DFT results

1T-Cl2V / r2SCAN+D4 / spin moment at the V site 2.43 Bohr magnetons